First-principles data

Co [P63/mmc, #194], cleavage through a sheet of As on Co sites in the (0001) plane, 4.78 As per nm² or 1 per 4 primitive cells of the plane, neutral cell, cut between atomic planes 1.98 Å apart / r²SCAN on rescaled PBEsol geometries (remark: not checked against measurements) / rigid ΔW_sep per As atom (doped minus pure crystal): -1.62 eV / maximum traction under rigid separation (estimated at the PBEsol peak-traction opening): 25.3 GPa / peak traction change Δσ_max/σ_max,0 relative to the pure crystal (estimated at the PBEsol peak opening): -27.3 %
Cu [Fm-3m, #225], cleavage through a sheet of As on Cu sites in the (111) plane, 4.52 As per nm² or 1 per 4 primitive cells of the plane, neutral cell, cut between atomic planes 2.06 Å apart / PBEsol on rescaled r²SCAN geometries (remark: not checked against measurements) / rigid ΔW_sep per As atom (doped minus pure crystal): -1.10 eV / σ_max of the rigid traction–separation curve (estimated at the r²SCAN peak position): 18.6 GPa / peak traction change Δσ_max/σ_max,0 relative to the pure crystal (estimated at the r²SCAN peak opening): -21.8 %
Si [Fd-3m, #227], cleavage through a sheet of As on Si sites in the (100) plane, 1.69 As per nm² or 1 per 4 primitive cells of the plane, neutral cell, cut between atomic planes 1.36 Å apart / PBEsol on rescaled r²SCAN geometries (remark: not checked against measurements; may be of another magnetic state) / rigid ΔW_sep per As atom (doped minus pure crystal): -1.82 eV / σ_max of the rigid traction–separation curve (estimated at the r²SCAN peak position): 28.6 GPa / peak traction change Δσ_max/σ_max,0 relative to the pure crystal (estimated at the r²SCAN peak opening): -5.0 %